First-principles data

Calculations on a surface Hf atom (bonded to 6 O, and to Cl of the adsorbate; 0.6 Å below the adsorbate-free surface's top heavy atom) beside intact adsorbed MoO2Cl2 on clean monoclinic HfO2(001) surface (at a coverage of 0.95/nm²) with r2SCAN on r2SCAN+rVV10 geometries (remark: the surface is metastable, as it has a lower form; partly dissociated, with a bond stretched by over 18%; at best metastable, as a reacted form is lower; a bond of the surface opens) yield a ground-state q_Bader(Hf) of 2.61 e and a Bader charge on Hf in the core-hole state, including the charge of the hole of 2.73 e. With r2SCAN on r2SCAN+rVV10 geometries, we obtain for a Hf atom (in C6H19GaHfN3O2; bonded to O and 3 N) of the adsorbed product of the step Ga-O-H* + Hf(NMe2)4 → Ga-O-Hf(NMe2)3* + HNMe2 (earlier: GaMe3 binds at O-H and loses Me as CH4, then H2O replaces the grafted group's Me with OH, releasing CH4 (twice)) on (101) face of alpha-cristobalite SiO2 carrying 4.9 hydroxyls per square nanometre as single silanols (at a coverage of 0.61/nm²) (remark: the product may have lower forms) a ground-state q_Bader(Hf) of 2.37 e, a Bader charge on Hf in the core-hole state, including the charge of the hole of 2.40 e and an increase in the adsorbate's Bader electron population with the core hole (an overestimate of the charge transfer) of 0.10. With r2SCAN on r2SCAN+rVV10 geometries, we obtain for a Hf atom (bonded to 4 I, and to 4 Cu of the surface) of intact adsorbed HfI4 on bare Cu(111) (coverage 1.14 per nm²) a ground-state q_Bader(Hf) of 1.76 e, a Bader charge on Hf in the core-hole state, including the charge of the hole of 1.30 e and an increase in the adsorbate's Bader electron population with the core hole (an overestimate of the charge transfer) of 1.22. Calculations on single Hf atom on freestanding pristine monolayer 1T-HfSe2 (at the relaxed adatom position) with r2SCAN+rVV10 yield a Q_B(Hf) of 1.33 e, a site-projected moment of Hf (Hirshfeld scheme) of 0.31 μB, a net spin magnetization of 2 μB, a nearest-neighbor Hf–Se distance of 2.49 Å and a minimum Hf-Hf distance of 3.19 Å. With r²SCAN, we obtain for a Hf atom (bonded to 5 O at 2.02 to 2.13 Å and 1 N at 2.19 Å; 2.3 Å into the amorphous HfO2 from the electrode's outer plane) in a stack of TiN(001)/amorphous HfO2/TiN(001) (remark: one small model of the interface; the stack has a lower, rebuilt form) a q_Bader(Hf) in the ground state of 2.63 e and an electron gain Δn at the core-hole site (bands within ~1 eV of E_F) of 0.49. With r²SCAN, we obtain for the N_O defect in ordered Hf0.5Zr0.5O2 (space group Pc) (polar orthorhombic polymorph, (001) planes occupied alternately by hafnium and zirconium, defect of net charge -1 at the oxygen position 2.12 to 2.24 Å from 2 Hf and 2.15 to 2.26 Å from 2 Zr) a net Bader charge of one hafnium atom located 2.1 Å from the centre of the defect of 2.61 e, a net Bader charge of one zirconium atom located 2.1 Å from the centre of the defect of 2.60 e, a net Bader charge of one zirconium atom located 2.2 Å from the centre of the defect of 2.62 e, a net Bader charge of one hafnium atom located 2.2 Å from the centre of the defect of 2.62 e, an avg. Bader charge (3 O sites, 2.6 Å from defect center) of -1.33 e and an avg. Bader charge (2 O sites, 2.7 Å from defect center) of -1.33 e. Calculations on a Hf atom (in C12H33HfN4; bonded to 4 N, and to O of the surface) of reacted Hf(NEtMe)4 (turned into C12H33HfN4 (with H from the slab, on O)) on Si(100)-(2×1) slab with one OH at the same end of every dimer in a row and one H at the opposite end (at a coverage of 0.42/nm²) with r2SCAN on r2SCAN+rVV10 geometries (remark: other products may be lower; less sure, as electrons probably drifted into a level that the hole pulls down) yield a Bader charge on Hf in the core-hole state, including the charge of the hole of 2.44 e and an increase in the adsorbate's Bader electron population with the core hole (an overestimate of the charge transfer) of 0.24. Calculations on a Hf atom (in C10H10Hf; bonded to 8 C, and to 4 W of the surface) of reacted HfCp2Me2 (split into C10H10Hf (on W) and 2 × CH3 (on W)) on bare W(110) (coverage 0.88 per nm²) with r2SCAN on r2SCAN+rVV10 geometries (remark: other products may be lower) yield a ground-state q_Bader(Hf) of 1.62 e, a Bader charge on Hf in the core-hole state, including the charge of the hole of 1.12 e and an increase in the adsorbate's Bader electron population with the core hole (an overestimate of the charge transfer) of 1.30. Calculations on a Hf atom (bonded to 4 O) of gaseous tetraisopropoxohafnium (Hf(OiPr)4) (isolated molecule) with r2SCAN on r2SCAN+rVV10 geometries yield a ground-state q_Bader(Hf) of 2.56 e and a Bader charge on Hf in the core-hole state, including the charge of the hole of 2.69 e. With r2SCAN+rVV10, we obtain for lone hafnium adatom on suspended monolayer graphene with a subnanometre pore of one missing C6 ring, its 6 rim atoms replaced by oxygen (at the relaxed adatom position) a Q_B(Hf) of 1.02 e and a nearest-neighbor Hf–O distance of 2.45 Å.